Computed values

PET-OMat-S (machine-learned potential) gives Ag2In3 (space group P-3m1) an incompressibility of 52 GPa.
SevenNet-0+D3(BJ) (machine-learned potential) gives SbI3Cl2F6 (space group P-1) an incompressibility of 9 GPa.